Calculated properties

formula  space group  case  method  result  experimental value
tetragonal K₁₀Pd₅Cl₂₄  P4/mmm  -  HSEsol  mean atomic volume 27.7 A^3/atom  -
cubic RaOs₂O₆  Fd3̄m  -  HSE06  maximum on-site magnetic moment 1.31 μ_B; magnetization 0.00 T  -
monoclinic Tl₃Fe₃O₃(AsO₄)₂  C2  -  r²SCAN  net spin moment 0.00 μ_B/atom  -
orthorhombic TlAl₂F₇  Pmma  -  r2SCAN+rVV10  heat of formation -3.51 eV/atom  -
K4Co3FeO8  P4mm  element: Co  PBEsol+U+V (U and V by linear response)  PBEsol+U+V max. site moment 3.55 μ_B  -
orthorhombic BaCuScTeS₂  Cmcm  -  r²SCAN  mean atomic volume 25.4 A^3/atom  -
rhombohedral Mg₂Cu₃Si  R3̄m  -  PBE  density 5.13 g/cm³; cohesive energy 3.24 eV/atom; density of states at the Fermi level 0.26 per eV per atom  -
BaIr2P2  P4/nmm  -  r²SCAN  heat of formation -0.78 eV/atom  -
KTlF4  I41/amd  -  r²SCAN  density 5.94 g/cm³; energy above the convex hull of competing phases 64 meV atom⁻¹; cohesive energy 3.43 eV/atom  KTlF4 (P31): density = 5.65 g/cm³ (measured density)
trigonal Hg₃AsSe₄I  P31c  -  r2SCAN+D4  mean atomic volume 29.7 A^3/atom  -
tetragonal Ta₄GeTe₂  I4/mmm  -  PBE  density 11.70 g/cm³; energy above the convex hull of competing phases 174 meV atom⁻¹; cohesive energy 6.02 eV/atom; density of states at the Fermi level 0.72 per eV per atom  -
orthorhombic K₂PtTe₂  Immm  -  HSE06  calculated Eg 1.39 eV  -